DFT results

[DFT-HSE06] In₃Ir₂Ta₃ (P6̄2m, #189): density of states N(E) averaged over approximately E_F ± 0.2 eV = 0.465 states/eV per atom
[DFT-PBEsol] Pd₂In₂AuSb (R3̄m, #166): formation energy = -0.35 eV/atom
[PBEsol+SOC] Sn₂CoI₆ (C2/m, #12), lattice fixed to that of CoPb₂I₆: maximum atom-resolved spin moment = 2.261 μ_B, largest absolute orbital contribution to an atom's magnetic moment = 0.305 μ_B
[DFT-HSE06] In₂Al₃P₄Sb (P1, #1): largest normal-mode wavenumber at the simulation cell's Brillouin-zone center = 433.2 cm⁻¹, energy relative to the composition-weighted average of In₅P₄Sb and Al₅P₄Sb in their I4̄ forms = 4.643 meV per atom
[DFT-HSE06] Mg₅CaAs₄ (P3̄m1, #164), (101̄0) biaxial strain, ε_∥ = -4.5%, ε_⊥ = 0: calculated E_g (direct) = 2.310 eV, strain energy per atom = 40.25 meV per atom, average in-plane stress (tensile positive) = -7.120 GPa
[HSE12s+SOC] AlTa (P6̄m2, #187): density of states N(E) averaged over approximately E_F ± 0.2 eV = 0.333 states/eV per atom, Fermi-surface average of v_F = 6.805 10⁵ m/s
[DFT-PBEsol] RuCeBa₂O₆ (Fm3̄m, #225): volume = 14.6 A^3/atom
[PET-OMat-S (machine-learned potential)] PdLaP (I4₁md, #109) (remark: without LO-TO splitting): highest-frequency Γ mode without LO–TO splitting = 290 cm⁻¹